Simulation summary

formula & symmetry & theory & remark & energy relative to the P21/m structure [meV/atom] \\
\hline
AuAg & P4/nmm, tetragonal & hybrid DFT (HSE06) & doubtful: it includes the strain energy of another functional's geometry & 41.21 \\
CsKMgPb & Amm2, orthorhombic & PBEsol+D3 & doubtful: it includes the strain energy of another functional's geometry & 11.31 \\
AlSBr & R3m & PET-OMAD-S+D3(BJ) (machine-learned potential) & - & -2.04 \\
CoRhAs2 & Pmc21, orthorhombic & DFT-LDA & doubtful: it includes the strain energy of another functional's geometry & 2.32 \\
SrScAgTe3 & Cmcm & DFT-LDA & doubtful: it includes the strain energy of another functional's geometry & 30.39 \\
KHCl2 & I4/mcm, tetragonal & PET-OMAD-S (machine-learned potential) & doubtful: it includes the strain energy of another functional's geometry & -43.56 \\
BaBi2 & C2/m, monoclinic & BLYP & - & 49.18 \\
La2CoAg & R3m & DFT (PBEsol) & - & 96.40 \\